Simulation summary

We ran r2SCAN on the P63mc phase of GaN incorporating 2.7×10²¹ Sc atoms per cm³ in place of 6.25% of its Ga atoms (neutral dopants on a regular lattice, r2SCAN cell of the dopant-free crystal, SOC off) (remark: not checked against measurements) and found that its mean position above E_v of the Sc d level in the conduction band is 5.20 eV, its energy above the valence band edge of the bottom of the conduction-band Sc d level is 4.52 eV, its high-energy edge of the scandium d level in the conduction band, measured from the top of the valence band is 6.85 eV, its fractional occupation of the Sc d level in the conduction band is 0.0 % and its dopant (Sc) contribution to the Sc d level within the conduction band (CB) is 50 %.